Calculated properties

r²SCAN+rVV10 run on Mo monomer on Ta(110) with a quarter of the first-layer atoms replaced by Sb (remark: not checked against measurements; the search for paths was incomplete; the adatom is metastable, as it's lower once it enters or rearranges the surface; it may sink or react before it hops; the adatom is partly embedded, or the surface buckles under it; the added element's arrangement is assumed) finished: lowest hopping diffusion barrier = 1.228 eV, activation barrier for atomic exchange between the adatom and the surface layer = 0.650 eV
PBEsol run on a single Ru adatom on Cu(110) under 1.5% of biaxial compression (remark: not checked against measurements) finished: lowest hopping diffusion barrier = 0.277 eV, adatom migration barrier for hopping in the second most favorable direction = 2.271 eV